K2NaAgO2 (P-4m2) by rVV10 -> E$_{mix}$ (ref. KNaO and KAgO, both P4/nmm) 1.227 meV per atom
tetragonal AgNa$_3$K$_4$O$_4$ (I$\bar{4}$2m) by HSE06 (remark: doubtful: it includes the strain energy of another functional's geometry) -> E$_{mix}$ (ref. KNaO and KAgO, both P4/nmm) -5.154 meV per atom